1. low-density a-InGaZnO4 model with ρ = 4.75 g·cm⁻³, 24 Zn atoms, quenched sample no. 1, free of defects: r2SCAN meta-GGA (remark: not checked against measurements; a learned potential made the glass) atom-to-atom spread (1σ) of the initial-state Zn 1s shift 0.40 eV, most negative Zn 1s core-level binding-energy shift from the average (initial-state approximation) -0.52 eV, most positive initial-state Zn 1s chemical shift from the average binding energy of these zinc atoms 0.85 eV